First-principles data

## amorphous SiO$_{2}$ with 4.1 OH groups/nm², Co atom (in a molecule with no bond to the surface; bonded to 7 C) of intact adsorbed CoCp(CO)2, θ = 0.69 nm⁻²
r²SCAN ΔSCF on r²SCAN+rVV10 geometries results
remark: not checked against measurements; one small patch, and a learned potential made the glass; the surface is metastable, as it has a lower form; less sure for a transition metal in a compound
core-level Co 2p3/2 binding-energy shift (relative to Co bonded to 7 C in gaseous CoCp(CO)2): -0.19 eV
initial-state part of the Co 2p3/2 shift (relative to Co bonded to 7 C in gaseous CoCp(CO)2): 0.55 eV
final-state (screening) part of the Co 2p3/2 shift (relative to Co bonded to 7 C in gaseous CoCp(CO)2): -0.74 eV

## the first intermediate in the aqueous cleavage of the Si-O bond of SiF2-O in the ring SiF2O(SiH2O)2 (a cluster model of strained SiO2) by H3PO4, 3 further explicit waters, etchant at 1 mol/L, associative path; at this point: adduct
ωB97M-V/SMD//B3LYP-D4 results
Si-O Wiberg bond order (bond to the leaving group): 0.56
intrinsic atomic orbital charge on the central Si: 1.96 e
intrinsic atomic orbital charge on the leaving O: -1.03 e

## clean α-Al$_{2}$O$_{3}$(0001) surface, ordered monolayer of the carboxylic acid C5H10O2 (R-COOH → RCOO* + H*, R = butyl, H* on a surface anion), areal density 5.11 nm⁻², 1-molecule supercell
rev-vdW-DF2 results
remark: not checked against measurements
reaction energy per molecule (from the uncoated surface and the gas, negative if favourable): -2.44 eV
reaction energy per area (from the uncoated surface and the gas, negative if favourable): -12.4 eV/nm²

## reaction SiOC(CH3)(CHC(CH3)(O))* → acac* + Si* on Ni/Si-terminated NiSi(010) (axes b < a < c), acac: acetylacetonate
harmonic transition-state theory on r²SCAN+rVV10//rev-vdW-DF2 results
remark: the same calculation in rev-vdW-DF2 missed its lab check on barriers
log10 of the forward rate constant in s⁻¹ (200 °C): 2.7
log10 of the forward rate constant in s⁻¹ (300 °C): 4.5
log10 of the forward rate constant in s⁻¹ (400 °C): 5.8
log10 of the backward rate constant in s⁻¹ (300 °C, per site at unit coverages): -1.2